| crystal | symmetry | system | functional | remark | CBM effective mass [m0] |
|---|---|---|---|---|---|
| CsRb2TaS2Se2 | Fmm2, orthorhombic | - | MS0 | - | 1.14 |
| BZrN2Cl | I-4m2, tetragonal | - | GGA-PBEsol | - | 1.16 |
| Na2LiCoH6 | P-3m1 | - | HSE06 | - | 0.67 |
| BaSr3SeTe3 | Amm2, orthorhombic | - | HSEsol | doubtful | 0.36 |
| Sb6SeTe8 | C2/m, monoclinic | 2D form, thickness of 2 layers | rev-vdW-DF2 | - | 0.09 |
| tritin tetraoxide | P2_1/c, monoclinic | 2D form, thickness of 2 layers | r2SCAN+D3(BJ) | - | 0.47 |
| tungsten dioxydichloride | Cc, monoclinic | 2D form, layer count 1 | HSE12s | - | 0.48 |
| Mg8N4H3F | R-3m, rhombohedral | - | optB88-vdW | - | 0.41 |
| Ca2HgBr6 | C2/m, monoclinic | 2D form, layer count 1 | LDA | - | 0.71 |
| SnSSe | P6_3mc, hexagonal | 2D form, thickness of 2 layers | LAK | - | 0.35 |
| Ga5PAs3Sb | Cm, monoclinic | - | GGA-PBEsol | - | 0.03 |
| Ba3SiS4O | R3m, rhombohedral | - | r²SCAN | - | 0.73 |
| Ba2HgAsSb | P2_1/m, monoclinic | - | HSE06 | doubtful | 0.46 |
| Li4SnSiS6 | P1, triclinic | - | GGA-PBEsol | - | 0.53 |
| SnGeSeTe | R3m | - | LDA | doubtful: the gap is so narrow that the bands may be inverted | 0.13 |
| Rb4Cu3AuO8 | Cm | - | GGA-PBEsol | doubtful: it relaxed to a cell whose proportions differ from the given one's by over 8% | 1.52 |
| Sn4Ge4SeSTe6 | Pm, monoclinic | - | r²SCAN | doubtful | 0.29 |
| ZnCdSi2As4 | C2, monoclinic | - | r²SCAN | - | 0.10 |
| CsKZn2As2 | P-3m1, trigonal | - | HSE12 | - | 0.12 |
| KHgTlTe | F-43m | - | vdW-DF-cx | - | 0.32 |
| FrGaSSe | P-1 | - | HLE16 | - | 1.10 |
| ScInS3 | Cmc2_1, orthorhombic | 2D form, layer count 1 | TM | doubtful | 0.81 |
| Ca4Ag4Te4I3Cl | Cm, monoclinic | - | rev-vdW-DF2 | - | 0.26 |
| Cs4Ca4AsPSb2 | I4mm, tetragonal | - | mBJ | doubtful | 0.84 |
| Cu4Si2SeS5 | Cm, monoclinic | - | HSE06 | - | 0.51 |
| HgZn3S2Se2 | Pmm2, orthorhombic | - | HSE06 | - | 0.14 |
| K5HBr4 | I4/mmm, tetragonal | - | GGA-PBEsol | - | 0.42 |
| CaIn2PbBr6 | R3, rhombohedral | - | mBEEF | - | 1.24 |
| BaPbZr2O6 | Fm-3m, cubic | - | SCAN | - | 0.38 |
| BiSbGa2O6 | Cm, monoclinic | - | HSE06 | - | 0.43 |
| NaAg11Sb4O16 | P2, monoclinic | - | HSE06 | - | 0.36 |
| B4As3P | P-43m, cubic | - | LAK | - | 0.31 |